First-principles data

At the r2SCAN+rVV10 level, silver incorporated on the iridium sublattice in tetragonal IrMnTi4 (No. 123) (site fraction 1/4) (remark: doubtful) shows a net spin moment of the cell of 4.413 μB.

At the r2SCAN+D3(BJ)-ATM level, vanadium incorporated on the selenium sublattice (site 1 of 2) in gamma-indium monoselenide (site fraction 1/14) shows a net spin moment of the cell of 5 μB and a largest spin moment on one atom of 3.247 μB.

According to r²SCAN, a two-dimensional crystal of monoclinic NbS5TeW2 (No. 8) (layer count 2) has a density of states within about 0.2 eV of the Fermi level of 0.333 states/eV per atom.

According to r²SCAN, phosphorus incorporated on the sulfur sublattice (next to 3 Cd and 1 Hg) in rhombohedral Cd3Hg2S7Zn2 (No. 160) (P doping level: 3.57%) (remark: doubtful: the moment doesn't fit the electron count, so bands are partly filled on this k-mesh) has a net spin moment of the cell of 0.556 μB and a largest spin moment on one atom of 0.169 μB.

At the HSE06 level, a neutral vacant titanium site (site 1 of 2) in rhombohedral C4MoTi6V (No. 160) (24-atom supercell) shows a density of states within about 0.4 eV of the Fermi level of 0.425 states/eV per atom.

At the HSE06 level, the (100) surface of HfCoSi2 (Cmcm) (9.3 Å film) shows a density of states within about 0.2 eV of the Fermi level of 0.359 states/eV per atom.

At the r2SCAN+D3(BJ) level, Sb2SeTe2 (P-1) shows a lattice constant a of 4.196 Å, a lattice constant b of 11.09 Å, a lattice constant c of 11.29 Å, a density of 6.215 g/cm³, a mean distance to the nearest neighbour of 2.928 Å and a mean spacing of the layers of 10.13 Å.

According to r2SCAN+rVV10, a (11-20)-oriented surface of rhombohedral ordered ScSe0.5S0.5 (No. 160) (10.9 Å slab) has a surface energy of 1.38 J/m2.

In experiments on bulk LaRhSn (ZrNiAl type, P-62m), the band gap is 0 eV (a metal, no gap). According to HSE06, a (10-10)-oriented surface of hexagonal LaRhSn (No. 189) (12.8 Å slab) has a calculated band gap of 0.00 eV.

According to vdW-DF3-opt2, monoclinic Cd2Hg2Mg5Se10Zn (No. 6) (remark: doubtful: it includes the strain energy of another functional's geometry) has an energy of mixing from CdHgZn3Se5 and CdHgMg3Se5 in the R3m structure of 3.927 meV/atom.

According to PBEsol, ThPbI6 (P-31c) has a volume of 43.7 Å³/atom.

At the HSEsol level, a (001)-oriented surface of tetragonal Ag4Au4Pt (No. 139) (4.1 Å slab) (remark: doubtful) shows a work function of 4.94 eV.

According to r²SCAN, vanadium incorporated on the molybdenum sublattice (6-fold site) in monoclinic ordered W0.5Mo4.5Ge3 (No. 5) (site fraction 1/18) has a density of states within about 0.4 eV of the Fermi level of 0.617 states/eV per atom.

At the SevenNet-l3i5 (machine-learned potential) level, orthorhombic GeMgYb (No. 62) shows a volume of 22.9 Å³/atom.

According to PBEsol+DMFT, a (110)-oriented surface of tetragonal FePt2W (No. 123) (7.7 Å slab) has a largest lasting moment of a d shell in the paramagnet of 2.834 μB and a largest instantaneous moment of a d shell of 2.950 μB.

According to HSEsol, monoclinic Pt2S2Se4Sn (No. 8) has a calculated widest gap near the Fermi level of 1.039 eV and a calculated gap between filled and empty levels of 1.039 eV.

According to PBEsol, oxygen incorporated on the nitrogen sublattice (site 1 of 5) in trigonal MoN5TaW3 (No. 156) (site fraction 1/20) has a density of states within about 0.4 eV of the Fermi level of 0.451 states/eV per atom.

When SrFeO3 (Pm-3m) is measured, a = 3.869 Å (perovskite type) and the density is 5.488 g/cm³ (perovskite, from unit-cell volume). According to r²SCAN, cubic perovskite strontium ferrate(IV) has a lattice constant a of 3.829 Å, a density of 5.665 g/cm³, a mean distance to the nearest neighbour of 2.073 Å and a mean distance from Fe to its 6 nearest neighbours of 1.914 Å.

At the PBEsol level, a (100)-oriented surface of orthorhombic AsSZr (No. 71) (8.9 Å slab) shows a work function of 4.17 eV.

According to r2SCAN+rVV10, a (010)-oriented surface of monoclinic Ag2Cr2S6Si (No. 12) (15.4 Å slab) (remark: not the ground state) has a largest spin moment on one atom of 2.863 μB.

At the HSE06 level, I substituting for Te (5-fold site) in La4Te7 (Cmm2) (1 in 21) (remark: doubtful) shows a substitution energy of 0.28 eV.

According to r²SCAN, MnCo6P4 (P-6m2) has a density of states within about 0.4 eV of the Fermi level of 0.488 states/eV per atom, a spin polarisation near the Fermi level of -27.69 % and a largest spin moment on one atom of 3.970 μB.

According to PBEsol, orthorhombic gallium antimonate (No. 30) (remark: doubtful) has a hole mass (harmonic mean over directions) of 2.639 m_e.

At the r²SCAN level, In substituting for V in Ba2VS4 (I4/mmm) (1 in 5) shows a density of states within about 0.4 eV of the Fermi level of 0.281 states/eV per atom, a spin polarisation near the Fermi level of 77.22 %, a net spin moment of the cell of 3 μB and a largest spin moment on one atom of 0.906 μB.